First-principles data

| compound | space group | functional | result |
|---|---|---|---|
| FePt2Au | R-3m | r²SCAN | unscreened plasma energy of free electrons 6.20 eV; least unscreened plasma energy over polarisations 3.36 eV; lowest plasmon 23.25 eV; plasmonic quality −ε1/ε2 at 633 nm 0.65; sunlight absorbed by an opaque piece 29 %; daylight through a 10 nm film 25 % |
| Mg<sub>3</sub>Au<sub>4</sub> intermetallic | No. 148 | r²SCAN | unscreened plasma energy of free electrons 6.53 eV; least unscreened plasma energy over polarisations 6.46 eV; plasmonic quality −ε1/ε2 at 633 nm 1.6; sunlight absorbed by an opaque piece 17 %; daylight through a 10 nm film 25 %; width of hyperbolic range 0.00 eV |
| NaPd<sub>2</sub>Ge<sub>2</sub> (sodium palladium germanide) | No. 139 | r²SCAN | unscreened plasma energy of free electrons 5.47 eV; lowest plasmon 15.10 eV; plasmonic quality −ε1/ε2 at 633 nm 0.62; sunlight absorbed by an opaque piece 35 %; daylight through a 10 nm film 40 %; width of hyperbolic range 0.00 eV |
| Y<sub>3</sub>RhSn<sub>3</sub>Ge<sub>2</sub> (yttrium rhodium tin germanide) | No. 189 | r²SCAN | unscreened plasma energy of free electrons 3.80 eV; least unscreened plasma energy over polarisations 3.21 eV; lowest plasmon 14.59 eV; plasmonic quality −ε1/ε2 at 633 nm 0.11; sunlight absorbed by an opaque piece 44 %; daylight through a 10 nm film 24 % |
| NdNiGa<sub>4</sub> intermetallic | No. 63 | r²SCAN | unscreened plasma energy of free electrons 4.57 eV; least unscreened plasma energy over polarisations 3.49 eV; lowest plasmon 14.27 eV; plasmonic quality −ε1/ε2 at 633 nm 0.14; sunlight absorbed by an opaque piece 36 %; daylight through a 10 nm film 17 % |
| PtAu<sub>3</sub> intermetallic | No. 139 | r²SCAN | unscreened plasma energy of free electrons 6.91 eV; least unscreened plasma energy over polarisations 6.66 eV; lowest plasmon 23.10 eV; plasmonic quality −ε1/ε2 at 633 nm 0.39; sunlight absorbed by an opaque piece 33 %; daylight through a 10 nm film 27 % |
| LaNiAs<sub>2</sub> (lanthanum nickel arsenide) | No. 129 | r²SCAN | unscreened plasma energy of free electrons 3.90 eV; least unscreened plasma energy over polarisations 1.84 eV; lowest plasmon 15.03 eV; plasmonic quality −ε1/ε2 at 633 nm 0.21; sunlight absorbed by an opaque piece 43 %; daylight through a 10 nm film 36 % |
| Ca<sub>2</sub>AgZn<sub>3</sub> intermetallic | No. 69 | r²SCAN | unscreened plasma energy of free electrons 5.28 eV; least unscreened plasma energy over polarisations 4.94 eV; lowest plasmon 10.66 eV; plasmonic quality −ε1/ε2 at 633 nm 1.8; sunlight absorbed by an opaque piece 22 %; daylight through a 10 nm film 46 % |
| In<sub>3</sub>Te (indium telluride) | No. 194 | r2SCAN+rVV10 | unscreened plasma energy of free electrons 4.97 eV; least unscreened plasma energy over polarisations 4.60 eV; lowest plasmon 11.67 eV; plasmonic quality −ε1/ε2 at 633 nm 0.44; sunlight absorbed by an opaque piece 31 %; daylight through a 10 nm film 12 % |
| La<sub>2</sub>Zn<sub>5</sub>Al<sub>3</sub> intermetallic | No. 115 | r²SCAN | unscreened plasma energy of free electrons 4.32 eV; least unscreened plasma energy over polarisations 3.93 eV; lowest plasmon 12.99 eV; plasmonic quality −ε1/ε2 at 633 nm 0.03; sunlight absorbed by an opaque piece 39 %; daylight through a 10 nm film 19 % |
| Zr4RhN2 | Cmcm | r²SCAN | unscreened plasma energy of free electrons 3.29 eV; least unscreened plasma energy over polarisations 2.02 eV; lowest plasmon 14.18 eV; plasmonic quality −ε1/ε2 at 633 nm 0.12; sunlight absorbed by an opaque piece 44 %; daylight through a 10 nm film 32 % |
| Eu<sub>3</sub>Ni<sub>4</sub>Ga<sub>4</sub> intermetallic | No. 217 | r²SCAN | unscreened plasma energy of free electrons 1.93 eV; lowest plasmon 13.22 eV; sunlight absorbed by an opaque piece 43 %; daylight through a 10 nm film 30 %; mean interband ε2 from 800 to 2500 nm 42 |